First-principles data

Compound  Symmetry  Theory  Result
NaBa3Eu3Si6O20  Ama2, orthorhombic  DFT-r2SCAN  DOS effective mass m_d* of the conduction band 11 m_0; conduction band effective density of states N_c at 300 K 8.7e+20 cm^-3; ΔE to next CB (same spin) 0.00 eV; energy of the opposite-spin conduction band minimum above the CBM 3.87 eV; effective mass (holes) 24 m_0; hole DOS effective mass 7.2 m_0
K4Nb2Si8O23  P-1  DFT-r2SCAN  DOS effective mass m_d* of the conduction band 16 m_0; conduction band effective density of states N_c at 300 K 1.7e+21 cm^-3; ΔE to next CB 0.05 eV; effective mass (holes) 17 m_0; hole DOS effective mass 12 m_0; effective density of states at the valence band edge at 300 K 1e+21 cm^-3
CuNiP2O7  C2, monoclinic  r2SCAN+U  DOS effective mass m_d* of the conduction band 16 m_0; conduction band effective density of states N_c at 300 K 1.7e+21 cm^-3; ΔE to next CB (same spin) 2.61 eV; effective mass (holes) 8.2 m_0; hole DOS effective mass 7.1 m_0; effective density of states at the valence band edge at 300 K 4.7e+20 cm^-3
cesium silver actinium chloride Cs2AgAcCl6  Fm-3m, cubic  r2SCAN+rVV10  DOS effective mass m_d* of the conduction band 0.38 m_0; conduction band effective density of states N_c at 300 K 6e+18 cm^-3; ΔE to next CB 0.73 eV; effective mass (holes) 1.1 m_0; hole DOS effective mass 8.7 m_0; effective density of states at the valence band edge at 300 K 6.4e+20 cm^-3
C10H14CdN8O2  P-1, triclinic  r2SCAN+rVV10  DOS effective mass m_d* of the conduction band 4.9 m_0; conduction band effective density of states N_c at 300 K 2.7e+20 cm^-3; ΔE to next CB 0.06 eV; effective mass (holes) 6.7 m_0; hole DOS effective mass 9.8 m_0; effective density of states at the valence band edge at 300 K 7.7e+20 cm^-3
Li5V(PO4)2F2  P21/c, monoclinic  r2SCAN+U  DOS effective mass m_d* of the conduction band 19 m_0; conduction band effective density of states N_c at 300 K 2.1e+21 cm^-3; ΔE to next CB (same spin) 0.00 eV; energy of the opposite-spin conduction band minimum above the CBM 0.02 eV; hole DOS effective mass 16 m_0; effective density of states at the valence band edge at 300 K 1.6e+21 cm^-3
lithium iron vanadium oxide Li2Fe3VO8  R-3m, rhombohedral  r2SCAN+U  DOS effective mass m_d* of the conduction band 14 m_0; conduction band effective density of states N_c at 300 K 1.4e+21 cm^-3; ΔE to next CB (same spin) 0.00 eV; effective mass (holes) 1.8 m_0; hole DOS effective mass 1.9 m_0; effective density of states at the valence band edge at 300 K 6.5e+19 cm^-3
indium gallium oxide In2Ga4O9  P-3c1, trigonal  DFT-r2SCAN  DOS effective mass m_d* of the conduction band 0.23 m_0; conduction band effective density of states N_c at 300 K 2.7e+18 cm^-3; ΔE to next CB 1.42 eV; effective mass (holes) 4.1 m_0; hole DOS effective mass 13 m_0; effective density of states at the valence band edge at 300 K 1.2e+21 cm^-3
sodium calcium protactinium oxide Na3Ca2PaO6  C2/m, monoclinic  DFT-r2SCAN  DOS effective mass m_d* of the conduction band 20 m_0; conduction band effective density of states N_c at 300 K 2.2e+21 cm^-3; ΔE to next CB 0.56 eV; effective mass (holes) 4.1 m_0; hole DOS effective mass 6.5 m_0; effective density of states at the valence band edge at 300 K 4.2e+20 cm^-3
LiHf2VF11  C2/m  r2SCAN+U  DOS effective mass m_d* of the conduction band 18 m_0; conduction band effective density of states N_c at 300 K 1.9e+21 cm^-3; ΔE to next CB (same spin) 0.01 eV; hole DOS effective mass 27 m_0; effective density of states at the valence band edge at 300 K 3.6e+21 cm^-3; E(VB) − E(VB−1) in the spin channel of the valence-band maximum 0.00 eV
strontium silver iron fluoride SrAg2FeF8  P2/m, monoclinic  r2SCAN+U  DOS effective mass m_d* of the conduction band 6.0 m_0; conduction band effective density of states N_c at 300 K 3.7e+20 cm^-3; ΔE to next CB (same spin) 2.08 eV; effective mass (holes) 11 m_0; hole DOS effective mass 12 m_0; effective density of states at the valence band edge at 300 K 1e+21 cm^-3
sodium lead gold sulfide NaPbAuS2  P2/c, monoclinic  r2SCAN+rVV10  DOS effective mass m_d* of the conduction band 0.33 m_0; conduction band effective density of states N_c at 300 K 4.8e+18 cm^-3; ΔE to next CB 0.79 eV; effective mass (holes) 0.57 m_0; hole DOS effective mass 0.57 m_0; effective density of states at the valence band edge at 300 K 1.1e+19 cm^-3
C7H9AuN4S2  P-1  r2SCAN+rVV10  DOS effective mass m_d* of the conduction band 4.8 m_0; conduction band effective density of states N_c at 300 K 2.6e+20 cm^-3; ΔE to next CB 0.01 eV; effective mass (holes) 0.72 m_0; hole DOS effective mass 1.9 m_0; effective density of states at the valence band edge at 300 K 6.5e+19 cm^-3
Ba2UO3N  Immm, orthorhombic  DFT-r2SCAN  DOS effective mass m_d* of the conduction band 1.4 m_0; conduction band effective density of states N_c at 300 K 4.3e+19 cm^-3; ΔE to next CB (same spin) 0.06 eV; hole DOS effective mass 36 m_0; effective density of states at the valence band edge at 300 K 5.5e+21 cm^-3; E(VB) − E(VB−1) in the spin channel of the valence-band maximum 0.80 eV
potassium lithium scandium bromide K2LiScBr6  Fm-3m, cubic  r2SCAN+rVV10  DOS effective mass m_d* of the conduction band 9.3 m_0; conduction band effective density of states N_c at 300 K 7.1e+20 cm^-3; ΔE to next CB 0.00 eV; effective mass (holes) 1.4 m_0; hole DOS effective mass 5.9 m_0; effective density of states at the valence band edge at 300 K 3.6e+20 cm^-3
TbHoO2(CN2)  P3m1, trigonal  DFT-r2SCAN  DOS effective mass m_d* of the conduction band 0.75 m_0; conduction band effective density of states N_c at 300 K 1.6e+19 cm^-3; ΔE to next CB 1.17 eV; effective mass (holes) 2.9 m_0; hole DOS effective mass 7.7 m_0; effective density of states at the valence band edge at 300 K 5.4e+20 cm^-3
zirconium tungsten molybdate (ZrWMoO8)  R3, rhombohedral  DFT-r2SCAN  DOS effective mass m_d* of the conduction band 4.4 m_0; conduction band effective density of states N_c at 300 K 2.3e+20 cm^-3; ΔE to next CB 0.00 eV; effective mass (holes) 9.3 m_0; hole DOS effective mass 10 m_0; effective density of states at the valence band edge at 300 K 7.9e+20 cm^-3
LiBrF4  C2/c, monoclinic  DFT-r2SCAN  DOS effective mass m_d* of the conduction band 2.1 m_0; conduction band effective density of states N_c at 300 K 7.6e+19 cm^-3; ΔE to next CB 0.18 eV; effective mass (holes) 12 m_0; hole DOS effective mass 9.5 m_0; effective density of states at the valence band edge at 300 K 7.3e+20 cm^-3
potassium aluminum arsenide K3AlAs2  P-1, triclinic  r2SCAN+rVV10  DOS effective mass m_d* of the conduction band 0.25 m_0; conduction band effective density of states N_c at 300 K 3.2e+18 cm^-3; ΔE to next CB 0.63 eV; effective mass (holes) 4.6 m_0; hole DOS effective mass 6.0 m_0; effective density of states at the valence band edge at 300 K 3.6e+20 cm^-3
calcium cobalt fluoride Ca2CoF7  Pnma, orthorhombic  r2SCAN+U  DOS effective mass m_d* of the conduction band 25 m_0; conduction band effective density of states N_c at 300 K 3.2e+21 cm^-3; ΔE to next CB (same spin) 0.00 eV; effective mass (holes) 28 m_0; hole DOS effective mass 23 m_0; effective density of states at the valence band edge at 300 K 2.8e+21 cm^-3
cesium potassium indium fluoride CsK2In3F12  R-3m, rhombohedral  DFT-r2SCAN  DOS effective mass m_d* of the conduction band 0.64 m_0; conduction band effective density of states N_c at 300 K 1.3e+19 cm^-3; ΔE to next CB 2.80 eV; effective mass (holes) 11 m_0; hole DOS effective mass 16 m_0; effective density of states at the valence band edge at 300 K 1.6e+21 cm^-3
potassium uranium tin selenide K3USn2Se6  C2/m, monoclinic  r2SCAN+rVV10  DOS effective mass m_d* of the conduction band 9.6 m_0; conduction band effective density of states N_c at 300 K 7.4e+20 cm^-3; ΔE to next CB (same spin) 0.00 eV; effective mass (holes) 0.96 m_0; hole DOS effective mass 2.4 m_0; effective density of states at the valence band edge at 300 K 9.2e+19 cm^-3
Ni2GeF8  C2/m, monoclinic  r2SCAN+U  DOS effective mass m_d* of the conduction band 5.8 m_0; conduction band effective density of states N_c at 300 K 3.5e+20 cm^-3; ΔE to next CB (same spin) 0.14 eV; effective mass (holes) 20 m_0; hole DOS effective mass 18 m_0; effective density of states at the valence band edge at 300 K 1.9e+21 cm^-3
cesium gold fluoride Cs3AuF2  Pmc21, orthorhombic  r2SCAN+rVV10  DOS effective mass m_d* of the conduction band 1.1 m_0; conduction band effective density of states N_c at 300 K 2.9e+19 cm^-3; ΔE to next CB 0.48 eV; effective mass (holes) 1.1 m_0; hole DOS effective mass 2.1 m_0; effective density of states at the valence band edge at 300 K 7.6e+19 cm^-3
cesium potassium silver arsenide Cs2KAg3As2  R-3m, rhombohedral  r2SCAN+rVV10  DOS effective mass m_d* of the conduction band 0.62 m_0; conduction band effective density of states N_c at 300 K 1.2e+19 cm^-3; ΔE to next CB 0.39 eV; effective mass (holes) 1.4 m_0; hole DOS effective mass 4.3 m_0; effective density of states at the valence band edge at 300 K 2.3e+20 cm^-3
rubidium cadmium chromium bromide RbCdCrBr6  P312, trigonal  r2SCAN+U+rVV10  DOS effective mass m_d* of the conduction band 7.9 m_0; conduction band effective density of states N_c at 300 K 5.6e+20 cm^-3; ΔE to next CB (same spin) 0.02 eV; energy of the opposite-spin conduction band minimum above the CBM 1.32 eV; effective mass (holes) 6.6 m_0; hole DOS effective mass 18 m_0
Ce2NCl3  Ibam, orthorhombic  r2SCAN+U  DOS effective mass m_d* of the conduction band 43 m_0; conduction band effective density of states N_c at 300 K 7.1e+21 cm^-3; ΔE to next CB (same spin) 0.00 eV; hole DOS effective mass 49 m_0; effective density of states at the valence band edge at 300 K 8.7e+21 cm^-3; E(VB) − E(VB−1) in the spin channel of the valence-band maximum 0.00 eV
DyFeTeO6  P-31c, trigonal  r2SCAN+U  DOS effective mass m_d* of the conduction band 15 m_0; conduction band effective density of states N_c at 300 K 1.5e+21 cm^-3; ΔE to next CB (same spin) 0.00 eV; effective mass (holes) 8.5 m_0; hole DOS effective mass 13 m_0; effective density of states at the valence band edge at 300 K 1.1e+21 cm^-3
magnesium manganite (MgMn2O4)  I41/amd, tetragonal  r2SCAN+U  DOS effective mass m_d* of the conduction band 2.2 m_0; conduction band effective density of states N_c at 300 K 8.1e+19 cm^-3; ΔE to next CB (same spin) 0.04 eV; effective mass (holes) 2.5 m_0; hole DOS effective mass 6.1 m_0; effective density of states at the valence band edge at 300 K 3.8e+20 cm^-3
Li3RuCl8  C222  DFT-r2SCAN  DOS effective mass m_d* of the conduction band 4.7 m_0; conduction band effective density of states N_c at 300 K 2.5e+20 cm^-3; ΔE to next CB (same spin) 0.08 eV; effective mass (holes) 3.2 m_0; hole DOS effective mass 6.2 m_0; effective density of states at the valence band edge at 300 K 3.8e+20 cm^-3
barium rhodium hydride Ba2RhH5  I4mm, tetragonal  DFT-r2SCAN  DOS effective mass m_d* of the conduction band 2.4 m_0; conduction band effective density of states N_c at 300 K 9.6e+19 cm^-3; ΔE to next CB 0.81 eV; effective mass (holes) 2.3 m_0; hole DOS effective mass 5.7 m_0; effective density of states at the valence band edge at 300 K 3.4e+20 cm^-3
sodium silver thorium chloride NaAg2ThCl8  P2/m, monoclinic  r2SCAN+rVV10  DOS effective mass m_d* of the conduction band 9.1 m_0; conduction band effective density of states N_c at 300 K 6.9e+20 cm^-3; ΔE to next CB (same spin) 3.40 eV; effective mass (holes) 3.0 m_0; hole DOS effective mass 5.3 m_0; effective density of states at the valence band edge at 300 K 3.1e+20 cm^-3